Computed values

Task: estimate the r²SCAN result for an O atom (bonded to 2 In, 1 Ga and 1 Zn at 1.87 to 2.43 Å) in a-InGaZnO$_{4}$ at a low density of 5.24 g/cm³ (defect-free, melt-quenched sample 4) (remark: such values missed their lab check; a learned potential made the glass).
Answer: quadrupole coupling C_Q of ¹⁷O -2.41 MHz and field-gradient asymmetry η 0.69